Calculated properties

According to PBEsol, GaAlAsSb [Pmm2] (-1% biaxial strain in the (001) plane) (remark: without LO-TO splitting) has a top zone-centre optical mode of 349 cm⁻¹.
According to LDA, Ca₂CdTe₃ [P-3m1, no. 164] (remark: without LO-TO splitting) has a top zone-centre optical mode of 227 cm⁻¹.